rock-salt LuBi (space group Fm-3m), -1% uniaxial strain along [001] by rev-vdW-DF2 (remark: doubtful: the pseudopotential, basis or grid may have caused an error; without LO-TO splitting) -> highest Γ-point phonon frequency 129 cm^-1
TaWIr$_3$Co$_3$ (space group Amm2, no. 38), at 10 GPa by HSE06 -> V/N 13.2 Å³ per atom
VCuCd2 (space group P4/mmm), on the lattice of VCuGa2 by N12 -> net magnetic moment μ 0.23 μB per atom
CsCl-type iron monosilicide, -1% uniaxial strain along [001] by r2SCAN -> theoretical band gap 0.00 eV; vs experimental value: unstrained FeSi (P213): band gap 0.04 eV (approximate, correlated semiconductor, low-temperature gap)
CaMgAu$_4$ (space group F$\bar{4}$3m, no. 216) by r²SCAN-L -> formation energy from the elements -0.44 eV/atom
Li3PSe4 (space group Pmn21), -2.4% biaxial strain in the (010) plane, other dimensions held by HSE06 (remark: doubtful) -> direction-averaged hole mass m$_h$ (harmonic mean) 1.158 mₑ
LiHfCoGe (space group F$\bar{4}$3m, no. 216), on the lattice of LiHfIrGe by r2SCAN -> net magnetic moment μ 0.00 μB per atom
Na$_2$Se$_5$ (space group C2/m, no. 12), +2.25% shear strain between [001] and [010] by r2SCAN -> theoretical minimum direct band gap 1.008 eV
ZrTiSe$_3$Te (space group Cm, no. 8), -1% biaxial strain in the (100) plane by r²SCAN+rVV10 -> longest center-to-vertex distance in the Se coordination polyhedron 2.673 Å, relative change in the (100) interplanar spacing 0.606 %
La$_2$CdZnAs$_2$O$_2$ (space group P$\bar{4}$m2, no. 115) by HSE06 -> V/N 20.0 Å³ per atom
V10CuAu (space group C2/m) by HSE06 -> theoretical band gap 0.00 eV
C$_6$N$_6$O$_3$ (space group P2$_1$, no. 4), +1.5% biaxial strain in the (001) plane by r²SCANh -> theoretical band gap 3.61 eV
Ba$_2$Ru$_4$As$_3$P (space group Amm2, no. 38) by PBEsol -> K$_0$ 89 GPa
HfSi2O6 (space group C222) by r2SCAN -> average electron effective mass 0.56 mₑ
MgSbTe$_2$I (space group C2/m, no. 12) by PET-OMAD-S (machine-learned potential) -> G$_{VRH}$ 14.09 GPa, E$_{VRH}$ 35.18 GPa, Poisson's ratio (Hill) 0.249, polycrystalline P-wave velocity 2.761 km s⁻¹, transverse sound velocity v$_t$ of the polycrystalline aggregate 1.597 km s⁻¹, Debye characteristic temperature from elastic data 166.7 K
Mo$_5$Co (space group C2/m, no. 12) by PBEsol -> V/N 14.6 Å³ per atom
LiF$_2$H (space group R$\bar{3}$m, no. 166), +1.5% biaxial strain in the (11-20) plane by HSEsol -> theoretical band gap 10.29 eV
ZrCo$_4$Cu (space group F$\bar{4}$3m, no. 216), spins tetrahedral by BLYP -> DOS within ~0.2 eV of E$_F$ 1.878 states/eV per atom, maximum site-projected spin moment 0.402 Bohr magnetons, E − E(parallel-spin start) 95.36 meV per Co atom
Ag$_3$BiSe$_4$ (space group Pc, no. 7) by HSE06 -> DOS within ~0.4 eV of E$_F$ 0.478 states/eV per atom
Ba$_2$TiRuO$_6$ (space group P4/mmm, no. 123), P4/mmm order with 33% unlike pairs by PBEsol -> V/N 12.5 Å³ per atom
Sr$_3$Zn (space group P4/mmm, no. 123), +1% biaxial strain in the (001) plane by vdW-DF2 -> V/N 43.3 Å³ per atom
AgLaSe$_2$ (space group R$\bar{3}$m, no. 166) by PBEsol (remark: doubtful) -> average electron effective mass 0.98 mₑ
AlGa (space group R$\bar{3}$m, no. 166), -0.5% biaxial strain in the (0001) plane by MACE-MPA-0 (machine-learned potential) -> V/N 17.2 Å³ per atom
RbBaP (space group F$\bar{4}$3m, no. 216) by HSE06+BSE -> median of the optical transition energies 3.510 eV